{"compound": "K3Co2O4", "space_group": "Cmcm", "method": "PBE+U", "atomic volume [Å3/atom]": 17}